Calculated properties

## Rb2KVF6 (C2/m)
HSE06 results
max. abs. magnetic moment per V atom (within atomic spheres): 1.55 μ_B

## C8H9ClO2 (Pnma)
r2SCAN+rVV10 results
n-type DOS effective mass: 7.2 m0
effective DOS N_c (T = 300 K): 4.9e+20 cm^-3
CB1–CB2 separation: 0.00 eV
valence-band hole effective mass: 2.6 m0
valence band DOS mass: 2.7 m0
N_v at 300 K: 1.1e+20 cm^-3

## WCrCo2 (P4/mmm)
r²SCAN results
real part of the dielectric function at 633 nm: 2.2
dielectric loss factor ε″ at 633 nm wavelength: 41

## triclinic C₁₆H₁₆O₄S (P-1)
r2SCAN+rVV10 results
computed smallest direct gap: 3.52 eV

## Fe3IrSi4 (R3)
r²SCAN results
worst-axis ρ_0λ: 29.6 ×10⁻¹⁶ Ω m²

## orthorhombic BaMgSnSb₂ (Cmc2₁)
HSE06 results
computed band-gap energy (incl. SOC): 0.00 eV

## rhombohedral NaInS₂ (R-3m)
r²SCAN results
m_n* parallel to the (001) plane: 0.38 m0
m_e*[001]: 0.63 m0

## tetragonal Rh₄Pt₅Zn (P4/mmm)
r²SCAN results
atomic volume: 14.5 A^3/atom

## hexagonal GaTi₄N₃ (P6₃/mmc)
r²SCAN results
11 component of the elastic stiffness tensor in Voigt notation: 434 GPa
12 component of the elastic stiffness tensor in Voigt notation: 112 GPa
13 component of the elastic stiffness tensor in Voigt notation: 118 GPa
33 component of the elastic stiffness tensor in Voigt notation: 390 GPa
44 component of the elastic stiffness tensor in Voigt notation: 164 GPa

## triclinic C₂₄H₃₂FeN₈O₄ (P-1)
r2SCAN+rVV10 results
Pugh's ratio B/G: 2.94
longitudinal wave speed c_L: 4.58 km s⁻¹
shear wave velocity: 2.22 km s⁻¹
average elastic wave velocity v_m: 2.49 km s⁻¹
θ_D: 351 K
glass limit of κ_lat: 1.1 W/(m K)

## hexagonal Tc₃Ir (P6₃/mmc), 193Ir Mössbauer effect
r²SCAN results
isomer shift (IS) at the Ir site relative to Ir metal: 1.22 mm/s

## orthorhombic LaFe₂Ga (Pmma)
r²SCAN results
worst-axis ρ_0λ: 23.8 ×10⁻¹⁶ Ω m²
current spin polarization: 59 %